SnCuF6 (I4/m) | DFT (r2SCAN) | magnetic moment per atom: 0.12 Bohr magnetons per atom
Pd3RuGe2Si2 (P4mm) | PET-OMat-S (machine-learned potential) (remark: without LO-TO splitting) | maximum zone-center phonon frequency (no LO-TO splitting): 359 cm⁻¹
ordered Bi2Te2Se0.5S0.5 (P2/m), uniaxial [010] strain of -2.25% | rev-vdW-DF2 | elastic strain energy: 2.918 meV/atom | tension-positive uniaxial stress: -1.282 GPa
AuNiF6 (R-3) | DFT (r2SCAN) | average volume per atom: 12.4 Å³/atom
Bi2Ag8Sb (C2/m) | MACE-MPA-0 (machine-learned potential) | average volume per atom: 22.4 Å³/atom
PbCoIrMn (F-43m) | PET-OMat-S (machine-learned potential) | lowest optical-branch frequency at the BZ center (negative for an imaginary mode): 136.9 cm⁻¹
AsFCl2 (Cm), under 1 GPa pressure | PBEsol+D3(BJ) | directionally averaged hole effective mass (harmonic mean): 1.338 mₑ
In2Os (Fddd) | DFT (PBEsol) | compression modulus: 151 GPa
V2LaRbO6 (Fm-3m) | PET-OMat-S (machine-learned potential) (remark: without LO-TO splitting) | maximum zone-center phonon frequency (no LO-TO splitting): 746 cm⁻¹
Pd2HfO6 (P-31m) | DFT-LDA | average volume per atom: 10.8 Å³/atom
Cu2HgSnTe4 (I-42m), +2.4% uniaxial strain along [001], other dimensions held | SOGGA | calculated band-gap energy: 0.00 eV
AgYS2 (C2/m) | DFT (PBEsol) | compression modulus: 58 GPa
Mn2CaCs2Te4 (C2/m), (010) biaxial strain, ε∥ = +2.4%, ε⊥ = 0 | DFT (r2SCAN) | mean nearest-neighbor separation: 3.042 Å | shortest Te nearest-neighbour distance: 2.701 Å | longest Te–neighbour distance in the first coordination sphere: 2.808 Å
C6H16O4P2 (P-1), under 4 GPa pressure | optPBE-vdW | calculated minimum direct band gap: 4.300 eV
C6H8Tl2O4 (P-1) | r²SCAN+D3(BJ) | lowest optical-branch frequency at the BZ center (negative for an imaginary mode): 42.74 cm⁻¹ | average high-frequency dielectric constant: 3.585 | directionally averaged long-wavelength refractive index: 1.893
C10H8N6 (P21), under 1 GPa pressure | HISS | conduction-band effective mass: 3.25 mₑ